{"formula": "pair of neutral Ni and Se atoms in vacuum", "case": "lowest-energy state found, μ > 0 for Se(δ+) polarity", "xc": "scalar-relativistic r2SCAN", "μ(R = 0.6 Å) [D]": 2.32, "μ(R = 0.7 Å) [D]": 1.49, "μ(R = 0.8 Å) [D]": -0.11, "μ(R = 0.9 Å) [D]": -1.33, "μ(R = 1 Å) [D]": -1.15, "μ(R = 1.1 Å) [D]": -0.32}